| compound | space group | system | functional | remark | result |
|---|---|---|---|---|---|
| MgV$_{2}$O$_{5}$ (0 2 3) | Cmcm | - | r2SCAN+U | - | energy change upon H$_{2}$O adsorption on a metal or metalloid ion -1.83 eV; energy change upon CO adsorption on a metal or metalloid ion -0.90 eV; CO adsorption energy minus H$_{2}$O adsorption energy on a metal/metalloid cation 0.94 eV |
| ZnMoO4 | P2/c | (010) surface | r²SCAN | - | energy change upon H$_{2}$O adsorption on a metal or metalloid ion -0.75 eV; energy change upon CO adsorption on a metal or metalloid ion -0.28 eV; CO adsorption energy minus H$_{2}$O adsorption energy on a metal/metalloid cation 0.47 eV |
| Zr2TiGeO8 | P2 | (001) surface | r²SCAN | with the H2O split | energy change upon H$_{2}$O adsorption on a metal or metalloid ion -1.67 eV; H$_{2}$O adsorption energy minus NH$_{3}$ adsorption energy on a metal/metalloid cation -0.08 eV |
| Ba$_{2}$InOsO$_{6}$ (0 0 1) | Fm$\bar{3}$m | on: cation | r²SCAN | with the H2O split | energy change upon H$_{2}$O adsorption on a metal or metalloid ion -1.87 eV; CO adsorption energy minus H$_{2}$O adsorption energy on a metal/metalloid cation 1.50 eV |
| V$_{2}$O$_{3}$ (1 1 1) | Ibca | on: cation | r2SCAN+U | with the H2O split | energy change upon H$_{2}$O adsorption on a metal or metalloid ion -1.35 eV; H$_{2}$O adsorption energy minus NH$_{3}$ adsorption energy on a metal/metalloid cation -0.23 eV |
| CaAs$_{2}$O$_{6}$ (10$\bar{1}$1) | P$\bar{3}$1m | - | r²SCAN | - | energy change upon H$_{2}$O adsorption on a metal or metalloid ion -1.12 eV; energy change upon NH$_{3}$ adsorption on a metal or metalloid ion -1.08 eV; H$_{2}$O adsorption energy minus NH$_{3}$ adsorption energy on a metal/metalloid cation -0.03 eV |
| Ca$_{2}$V$_{3}$O$_{8}$ (3 1 $\bar{1}$) | C2/m | - | r2SCAN+U | - | energy change upon H$_{2}$O adsorption on a metal or metalloid ion -0.93 eV; energy change upon NH$_{3}$ adsorption on a metal or metalloid ion -0.77 eV; H$_{2}$O adsorption energy minus NH$_{3}$ adsorption energy on a metal/metalloid cation -0.16 eV |
| HgInGaO$_{4}$ (1 1 0) | Imma | - | r²SCAN | - | energy change upon H$_{2}$O adsorption on a metal or metalloid ion -0.82 eV; energy change upon NH$_{3}$ adsorption on a metal or metalloid ion -0.95 eV; H$_{2}$O adsorption energy minus NH$_{3}$ adsorption energy on a metal/metalloid cation 0.14 eV |
| CaGa$_{4}$O$_{7}$ (3 1 $\bar{1}$) | C2/c | - | r²SCAN | with the H2O split | energy change upon H$_{2}$O adsorption on a metal or metalloid ion -1.52 eV; H$_{2}$O adsorption energy minus NH$_{3}$ adsorption energy on a metal/metalloid cation -0.02 eV |
| Ruddlesden-Popper Ca$_{4}$Mn$_{3}$O$_{10}$ (0 0 1) | - | - | r2SCAN+U | with the H2O split | energy change upon H$_{2}$O adsorption on a metal or metalloid ion -1.16 eV; H$_{2}$O adsorption energy minus NH$_{3}$ adsorption energy on a metal/metalloid cation -0.50 eV |
| Mg$_{8}$V$_{5}$O$_{16}$ (1 1 2) | P1 | on: cation, u: V 3 | r2SCAN+U with 3 eV on V | with the H2O split | energy change upon H$_{2}$O adsorption on a metal or metalloid ion -1.07 eV; CO adsorption energy minus H$_{2}$O adsorption energy on a metal/metalloid cation 0.52 eV |
| SrV$_{3}$O$_{7}$ (0 0 1) | Pmmn | - | r2SCAN+U | - | energy change upon H$_{2}$O adsorption on a metal or metalloid ion -0.86 eV; energy change upon NH$_{3}$ adsorption on a metal or metalloid ion -0.81 eV; H$_{2}$O adsorption energy minus NH$_{3}$ adsorption energy on a metal/metalloid cation -0.05 eV |
| Sc$_{4}$V$_{2}$O$_{9}$ (01$\bar{1}$2) | P$\bar{3}$c1 | - | r2SCAN+U | with the H2O split | energy change upon H$_{2}$O adsorption on a metal or metalloid ion -1.48 eV; CO adsorption energy minus H$_{2}$O adsorption energy on a metal/metalloid cation 0.60 eV |
| SrV4O9 | P4/n | (001) surface | r2SCAN+U | - | energy change upon H$_{2}$O adsorption on a metal or metalloid ion -0.81 eV; energy change upon CO adsorption on a metal or metalloid ion -0.29 eV; CO adsorption energy minus H$_{2}$O adsorption energy on a metal/metalloid cation 0.52 eV |
| Li4P2O7 | P-1 | (010) surface | r²SCAN | - | energy change upon H$_{2}$O adsorption on a metal or metalloid ion -0.71 eV; energy change upon NH$_{3}$ adsorption on a metal or metalloid ion -0.70 eV; H$_{2}$O adsorption energy minus NH$_{3}$ adsorption energy on a metal/metalloid cation -0.01 eV |
| DyCrO$_{4}$ zircon (1 0 0) | - | - | r2SCAN+U | - | energy change upon H$_{2}$O adsorption on a metal or metalloid ion -0.86 eV; energy change upon CO adsorption on a metal or metalloid ion -0.38 eV; CO adsorption energy minus H$_{2}$O adsorption energy on a metal/metalloid cation 0.47 eV |